First-principles data

At the optB88-vdW level, LaAuSi in P63mc shows a density of states within about 0.4 eV of the Fermi level of 0.550 states/eV per atom.
According to HISS, V2CuAl in P4/mmm has a density of states within about 0.4 eV of the Fermi level of 0.596 states/eV per atom.
At the DFT-r2SCAN level, substitutional In on the Ga site in LaCo3Ga2 in P6/mmm (1 of 12 replaced) shows a density of states within about 0.4 eV of the Fermi level of 0.716 states/eV per atom, a spin polarisation near the Fermi level of -39.73 % and a largest spin moment on one atom of 1.737 μB.
At the DFT (LDA) level, TiMo3Ga2C2 in P3m1 shows a density of states within about 0.4 eV of the Fermi level of 0.504 states/eV per atom.
At the DFT-PBEsol level, a neutral Mg-on-Sb antisite in Mg7Sb in P-6m2 (48 atoms/cell) (remark: doubtful) shows a density of states within about 0.4 eV of the Fermi level of 0.434 states/eV per atom.
At the AM05 level, Ba3InSb2O9 in P-3m1 shows a density of states within about 0.4 eV of the Fermi level of 0.056 states/eV per atom.
At the optB86b-vdW level, substitutional Ta on the Sc site in Mg2ScPd in Cmcm (1 of 6 replaced) shows a density of states within about 0.4 eV of the Fermi level of 0.689 states/eV per atom.
According to DFT (LDA), the neutral Cu vacancy in CaCu2Al in P63/mmc (32 atoms/cell) has a density of states within about 0.4 eV of the Fermi level of 0.475 states/eV per atom.
According to r2SCAN+SOC, ordered Sn0.5Ge0.5 in R3m has a density of states within about 0.4 eV of the Fermi level of 0.045 states/eV per atom.
According to DFT-PBEsol, ScTi2PtN in I4/mcm has a density of states within about 0.4 eV of the Fermi level of 0.593 states/eV per atom.
At the rev-vdW-DF2 level, a neutral Se vacancy (site 3 of 5) in TaSn2SSe5 in Cm (27-atom cell) shows a density of states within about 0.4 eV of the Fermi level of 0.315 states/eV per atom.
At the r2SCAN+SOC level, the neutral Pt vacancy (site 5 of 5) in MgHfPt14 in P4/mmm (32 atoms/cell) shows a density of states within about 0.4 eV of the Fermi level of 0.933 states/eV per atom.
At the TM level, the neutral H interstitial in Sc6NbO12 in R-3 (38 atoms/cell) shows a density of states within about 0.4 eV of the Fermi level of 0.496 states/eV per atom.
At the mBEEF level, Hf2TaRu in P4/mmm shows a density of states within about 0.4 eV of the Fermi level of 0.857 states/eV per atom.
At the DFT-HSE06 level, substitutional Ta on the Ca site in CaCu2Zn3 in P6/mmm (1 of 6 replaced) shows a density of states within about 0.4 eV of the Fermi level of 0.346 states/eV per atom.
According to HSEsol, Hf3Zr3FeSe2 in P31m has a density of states within about 0.4 eV of the Fermi level of 0.448 states/eV per atom.